Simulation summary

the aqueous cleavage of the Si-Si bond of Si(OH)-Si at a corner of a ten-atom cage cut from silicon and capped with H, as on a (111) face (a cluster model of silicon) by acid hydrolysis with H3O⁺, 3 further explicit waters, etchant at 1 mol/L, direct path with no adduct by B3LYP-D4/C-PCM (remark: this method missed its lab check; probably too high, as the hydronium must stay beside the bond) -> Gibbs free energy rise ΔG (25 °C, between the two barrier-defining points of ωB97M-V) 166.2 kJ mol⁻¹
reaction SiH2(SiH3)-SiH3 + H2O (Si-Si cleavage, aqueous, Si cluster model), 1 extra explicit H2O, pure water with no added etchant, direct, adduct-free by B3LYP-D4/C-PCM (remark: this method missed its lab check) -> Gibbs free energy rise ΔG (25 °C, between the two barrier-defining points of ωB97M-V) 171.7 kJ mol⁻¹
Si-N bond scission by aqueous H3PO4 in Si(OH)3-NH2 (a model cluster for Si3N4), 6 additional explicit water molecules, 1 M etchant, associative mechanism by B3LYP-D4/C-PCM (remark: this method missed its lab check; ωB97M-V's Si-N barriers are far below those from measured etch rates) -> Gibbs free energy rise ΔG (25 °C, between the two barrier-defining points of ωB97M-V) 16.1 kJ mol⁻¹
aqueous reaction HfF3-OSi(OH)3 + H3PO4 (Hf–O cleavage, Hf silicate cluster model), 3 additional explicit waters, etchant concentration 1 mol/L, via initial coordination of the entering group to the metal by B3LYP-D4/C-PCM (remark: this method missed its lab check; the metal has fewer neighbors than in many solids, so may react far more easily than its film; the metal may hold too few waters; ωB97M-V's barriers on metals are below measured ones; forms with a further bridge, which can be much lower, were left out) -> Gibbs free energy rise ΔG (25 °C, between the two barrier-defining points of ωB97M-V) 49.3 kJ mol⁻¹